Within r²SCAN+U, MgTi<sub>3</sub>V<sub>5</sub>O<sub>16</sub> (magnesium titanium vanadium oxide) (P1) is found to have a nearest-neighbour bond length d(V–O) of 1.75 Å, a nearest-neighbour bond length d(Ti–O) of 1.83 Å and a nearest-neighbour bond length d(Mg–O) of 1.93 Å.